First-principles data

Task: estimate the r2SCAN+rVV10 result for monoclinic C18H13FO2 (P21).
Answer: number of electrons in occupied 2p states per F atom 5.3 and occupied F 2p band centre relative to the VBM -6.66 eV

Task: estimate the r2SCAN+rVV10 result for C6H6N2O2S (P21/c).
Answer: number of electrons in occupied 2p states per N atom 3.6, occupied N 2p band centre relative to the VBM -4.18 eV, number of electrons in occupied 3p states per S atom 3.9 and occupied S 3p band centre relative to the VBM -2.54 eV

Task: estimate the DFT-r2SCAN result for triclinic intermetallic Mg2Ag4In (P1).
Answer: number of electrons in occupied 4d states per Ag atom 9.9, centre of gravity of the occupied Ag 4d states with respect to the Fermi energy -5.10 eV, number of electrons in occupied 5s states per In atom 1.5, centre of gravity of the occupied In 5s states with respect to the Fermi energy -5.90 eV, number of electrons in occupied 5p states per In atom 3.1 and centre of gravity of the occupied In 5p states with respect to the Fermi energy -2.84 eV

Q: What does DFT-r2SCAN give for rhombohedral intermetallic Ba2NiIrGa6 (R-3m)?
A: The number of electrons in occupied 4s states per Ga atom is 1.2, the centre of gravity of the occupied Ga 4s states with respect to the Fermi energy is -6.59 eV, the number of electrons in occupied 4p states per Ga atom is 2.3 and the centre of gravity of the occupied Ga 4p states with respect to the Fermi energy is -3.27 eV.

Task: estimate the r2SCAN+rVV10 result for trigonal As2 K2 S6 Zr1 (P-3).
Answer: number of electrons in occupied 3p states per K atom 6.0, occupied K 3p band centre relative to the VBM -12.85 eV, number of electrons in occupied 4d states per Zr atom 2.5, number of electrons in occupied 4s states per As atom 1.8, occupied As 4s band centre relative to the VBM -10.00 eV and number of electrons in occupied 4p states per As atom 2.8

Task: estimate the DFT-r2SCAN result for tetragonal Ge1 Ni6 S2 (I4mm).
Answer: number of electrons in occupied 3d states per Ni atom 8.9, centre of gravity of the occupied Ni 3d states with respect to the Fermi energy -2.22 eV, number of electrons in occupied 4s states per Ge atom 1.5, centre of gravity of the occupied Ge 4s states with respect to the Fermi energy -10.36 eV, number of electrons in occupied 4p states per Ge atom 3.1 and centre of gravity of the occupied Ge 4p states with respect to the Fermi energy -5.19 eV

Task: estimate the DFT-r2SCAN result for hexagonal Au1 Ni1 Rh1 Zn3 Zr3 (P-6).
Answer: number of electrons in occupied 5d states per Au atom 9.6, centre of gravity of the occupied Au 5d states with respect to the Fermi energy -5.40 eV, number of electrons in occupied 3d states per Zn atom 9.9 and centre of gravity of the occupied Zn 3d states with respect to the Fermi energy -7.34 eV

Task: estimate the DFT-r2SCAN result for monoclinic intermetallic La8Zn2Al (C2/m).
Answer: number of electrons in occupied 5d states per La atom 2.4, centre of gravity of the occupied La 5d states with respect to the Fermi energy -1.07 eV, number of electrons in occupied 4f states per La atom 0.1, centre of gravity of the occupied La 4f states with respect to the Fermi energy -0.71 eV, number of electrons in occupied 3d states per Zn atom 9.9 and centre of gravity of the occupied Zn 3d states with respect to the Fermi energy -7.16 eV

Task: estimate the DFT-r2SCAN result for monoclinic Ca1 Ge2 O10 Sr1 Ti2 (P21).
Answer: number of electrons in occupied 2p states per O atom 5.0 and occupied O 2p band centre relative to the VBM -2.14 eV

Q: What does DFT-r2SCAN give for monoclinic thallium iron vanadium selenide (TlFeVSe3) (P21/m)?
A: The number of electrons in occupied 6s states per Tl atom is 1.9, the occupied Tl 6s band centre relative to the VBM is -5.10 eV, the number of electrons in occupied 6p states per Tl atom is 1.0, the number of electrons in occupied 3d states per Fe atom is 6.4, the occupied Fe 3d band centre relative to the VBM is -3.60 eV and the number of electrons in occupied 3d states per V atom is 3.8.

Task: estimate the DFT-r2SCAN result for tetragonal intermetallic MnPd4Pt4 (I4/mmm).
Answer: number of electrons in occupied 3d states per Mn atom 5.5, centre of gravity of the occupied Mn 3d states with respect to the Fermi energy -2.71 eV, number of electrons in occupied 4d states per Pd atom 9.3, centre of gravity of the occupied Pd 4d states with respect to the Fermi energy -2.77 eV, number of electrons in occupied 5d states per Pt atom 9.0 and centre of gravity of the occupied Pt 5d states with respect to the Fermi energy -3.11 eV

Q: What does DFT-r2SCAN give for orthorhombic scandium silver telluride (Sc6AgTe2) (Pnma)?
A: The number of electrons in occupied 5p states per Te atom is 4.6 and the centre of gravity of the occupied Te 5p states with respect to the Fermi energy is -4.35 eV.